Computed values

* reaction Mo((CH3)3CN)2Cl2* + O* → Mo(CH3C(CH2)(CH3)N)((CH3)3CN)Cl2* + OH* on Mo(110): harmonic transition-state theory on optB88-vdW//rev-vdW-DF2 (remark: the same calculation in rev-vdW-DF2 missed its lab check on barriers) log10 k_fwd (s⁻¹ per site, unit coverages) at 200 °C -2.5, log10 k_fwd (s⁻¹ per site, unit coverages) at 300 °C 0.0, log10 k_fwd (s⁻¹ per site, unit coverages) at 400 °C 1.8, base-10 logarithm of the per-site reverse rate constant in s⁻¹ at 300 °C and unit coverages 5.4
* transfer of a 1,3-cyclohexadiene ligand from adsorbed RuO(chd) to the Ru(0001) surface to leave adsorbed RuO, chd: 1,3-cyclohexadiene: harmonic transition-state theory on RPBE//rev-vdW-DF2 (remark: the barrier may be far too high, as the path may not begin at the reactant's lowest pose; only an estimate, as no saddle converged) log10 k_fwd (s⁻¹) at 200 °C -1.9, log10 k_fwd (s⁻¹) at 300 °C 0.9, log10 k_fwd (s⁻¹) at 400 °C 2.9, base-10 logarithm of the per-site reverse rate constant in s⁻¹ at 300 °C and unit coverages 0.3